| crystal | space group | case | functional | remark | result |
|---|---|---|---|---|---|
| Sc9W4Co | P63/mmc | - | PBE | - | net magnetization 0.00 Bohr magnetons per atom |
| Ga2Se3 | P6122 | external pressure of 6 GPa | r2SCAN | - | average electron effective mass 0.34 mₑ |
| MoSeTe | - | isolated sheet, uniaxial ε = -1.5% along the shortest lattice translation | HSE06@PBE | - | calculated bandgap 1.82 eV |
| Cu2ZnHfS4 | I-4 | - | PBEsol | without LO-TO splitting | highest-frequency Γ mode without LO–TO splitting 372 1/cm |